K3MnF6 [P-1]; PBE+U; formation energy: -3.00 eV/atom